crystal; symmetry; system; functional; remark; defect formation enthalpy ΔHf [eV]
Sn3Ge3N8; R-3m, rhombohedral; Ge_Sn^{0} defect, 28-atom cell, from the pure elements; GGA-PBEsol; -; -0.4
TiReSi; P-62m; neutral Ti vacancy, 27-atom cell, from the pure elements; r²SCAN+D3(BJ)-ATM; -; 5.0
RhPtCo3Al10; Pm, monoclinic; Pt_Co^{0} defect (next to 8 Al, 1 Co and 1 Rh), 30-atom cell, from the pure elements; r²SCAN; doubtful: it includes the strain energy of another functional's geometry; -0.9
InGaAsSb; R3m; neutral As-on-Sb antisite, 28-atom cell, from the pure elements; PET-MAD-S 1.6 (machine-learned potential); -; -0.5
In8PAs7; R3; neutral P-on-As antisite (site 2 of 3), 32-atom cell, from the pure elements; TPSS; doubtful: it includes the strain energy of another functional's geometry; 0.1
Ba2PbTiO6; Cm; neutral O interstitial, 30-atom cell, from the pure elements; SevenNet-0 (machine-learned potential); -; 0.8
RuPd2NiGe2; P-4m2, tetragonal; V_Ge^{0} defect, 24-atom cell, from the pure elements; GGA-PBE; doubtful: it includes the strain energy of another functional's geometry; 2.0
Al2NP; P3m1, trigonal; O_i^{0} defect, under -2% of biaxial strain in the (0001) plane (on the ordered crystal's own axes), 36-atom cell, from the pure elements; PW91; doubtful: it includes the strain energy of another functional's geometry; -1.5